We ran DFT (r2SCAN) on ruthenium diffusing along a symmetric Σ3 (111)[1-10] tilt grain boundary in BCC molybdenum (remark: this method missed its lab check) and found that its Em of the Ru interstitial/interstitialcy along [1-10] is 1.43 eV and its Em of the Ru interstitial/interstitialcy along [11-2] is 1.43 eV.